BiScSb₂Se₂Te₄ in Pm, monoclinic, +1% biaxial strain in the (010) plane / HSE06+D3(BJ) / theoretical Eg^dir 1.238 eV